First-principles data

PW6B95-D3(BJ)//ωB97X-D3(BJ) gives the product complex of the gas-phase silylation CoCp2 + SiH4 → Co(SiH3)Cp + CpH (doublet) (remark: not checked against measurements) an enthalpy minus the summed enthalpies of the isolated reactants, all at 298 K of 64.3 kJ mol⁻¹.
PW6B95-D3(BJ)//ωB97X-D3(BJ) predicts that the product complex of the gas-phase ligand exchange WF6 + BH3 → WHF5 + BH2F (singlet) (remark: not checked against measurements) has an enthalpy minus the summed enthalpies of the isolated reactants, all at 298 K of -44.0 kJ mol⁻¹.
r²SCAN-D4//ωB97X-D3(BJ) (ωB97X-V for some structures) predicts that the post-reactive complex for WOF₄ + AlH₃ → WH(O)F₃ + AlH₂F (ligand exchange, gas phase) (singlet) (remark: not checked against measurements) has an enthalpy minus the summed enthalpies of the isolated reactants, all at 298 K of -156.1 kJ mol⁻¹.
ωB97M-V//ωB97X-D3(BJ) gives the reactant complex of the gas-phase oxidative addition Ru(acac)2(CO) + NH3 → RuH(acac)2(NH2)(CO) (singlet; acac: acetylacetonate) (remark: not checked against measurements) an enthalpy minus the summed enthalpies of the isolated reactants, all at 298 K of -127.4 kJ mol⁻¹.
PBE0-D3(BJ)//ωB97X-D3(BJ) predicts that the reactant complex (RC) for the abstraction MoO₂I₂(g) + H(g) → MoO₂I(g) + HI(g) (doublet) (remark: not checked against measurements) has an enthalpy minus the summed enthalpies of the isolated reactants, all at 298 K of -55.4 kJ mol⁻¹.
PW6B95-D3(BJ)//ωB97X-D3(BJ) predicts that the post-reactive complex for InCl₃ + Al(C₂H₅)₃ → In(C₂H₅)Cl₂ + Al(C₂H₅)₂Cl (ligand exchange, gas phase) (singlet) (remark: not checked against measurements) has an enthalpy minus the summed enthalpies of the isolated reactants, all at 298 K of -209.9 kJ mol⁻¹.
r²SCAN-D4//ωB97X-D3(BJ) gives the product complex of the gas-phase protolysis Mo(CH2CHCH2)Cp(CO)2 + HCOOH → Mo(CH2CHCH2)(HCOO)(CO)2 + CpH (singlet) (remark: not checked against measurements) an enthalpy minus the summed enthalpies of the isolated reactants, all at 298 K of 43.1 kJ mol⁻¹.
ωB97M-V//ωB97X-D3(BJ) predicts that the product complex of the gas-phase ligand exchange IrF6 + AlH3 → IrHF5 + AlH2F (quartet) (remark: not checked against measurements; a structure keeps a stray imaginary mode; strong spin-orbit coupling is left out) has an enthalpy minus the summed enthalpies of the isolated reactants, all at 298 K of -503.4 kJ mol⁻¹.
r²SCAN-D4//ωB97X-D3(BJ) gives the reactant complex of the gas-phase reaction HfCpCl3 + Si(OH)2(OSiH3)2 → Hf(OSi(OH)(OSiH3)2)Cl3 + CpH (singlet; second reactant: a molecular model of a geminal silanol; surface modeled: silica) (remark: not checked against measurements) an enthalpy minus the summed enthalpies of the isolated reactants, all at 298 K of -59.6 kJ mol⁻¹.
PW6B95-D3(BJ)//ωB97X-D3(BJ) gives the reactant complex of the gas-phase ligand exchange Ni(tmeda)Cl2 + SiH2Cl2 → NiH(tmeda)Cl + SiHCl3 (triplet; tmeda: tetramethylethylenediamine) (remark: not checked against measurements) an enthalpy minus the summed enthalpies of the isolated reactants, all at 298 K of -28.4 kJ mol⁻¹.
r²SCAN-D4//ωB97X-D3(BJ) gives the reactant complex of the gas-phase ligand exchange Pt(MeCp)(CH3)3 + Al(CH3)2Cl → Pt(MeCp)(CH3)2Cl + Al(CH3)3 (singlet) (remark: not checked against measurements) an enthalpy minus the summed enthalpies of the isolated reactants, all at 298 K of -18.5 kJ mol⁻¹.
r²SCAN-D4//ωB97X-D3(BJ) gives an intermediate in the gas-phase formation of ScBr₂Cl and Al(CH₃)₂Br from ScBr₃ and Al(CH₃)₂Cl via ligand exchange (singlet, with both the old and the new bonds) (remark: not checked against measurements) an enthalpy minus the summed enthalpies of the isolated reactants, all at 298 K of -162.5 kJ mol⁻¹.
r²SCAN-D4//ωB97X-D3(BJ) predicts that the prereaction complex for the ligand exchange WCl₅(g) + SiH(CH₃)₃(g) → WHCl₄(g) + SiCl(CH₃)₃(g) (doublet) (remark: not checked against measurements; strong spin-orbit coupling is left out) has an enthalpy minus the summed enthalpies of the isolated reactants, all at 298 K of -42.1 kJ mol⁻¹.
ωB97M-V//ωB97X-D3(BJ) gives the Al(CH₃)₂Cl···H₂O₂ precursor complex on the gas-phase protolysis pathway to Al(CH₃)₂(OOH) + HCl (singlet) (remark: not checked against measurements) an enthalpy minus the summed enthalpies of the isolated reactants, all at 298 K of -83.6 kJ mol⁻¹.
ωB97M-V//ωB97X-D3(BJ) predicts that an intermediate in the gas-phase formation of ZnHCl and BH₂Cl from ZnCl₂ and BH₃ via ligand exchange (singlet, with both the old and the new bonds) (remark: not checked against measurements) has an enthalpy minus the summed enthalpies of the isolated reactants, all at 298 K of -57.5 kJ mol⁻¹.
PW6B95-D3(BJ)//ωB97X-D3(BJ) predicts that the product complex of the gas-phase ligand exchange Ni(CH2CHCH2)Cp + Si2H6 → NiHCp + CH2CHCH2SiH2SiH3 (singlet) (remark: not checked against measurements) has an enthalpy minus the summed enthalpies of the isolated reactants, all at 298 K of -34.7 kJ mol⁻¹.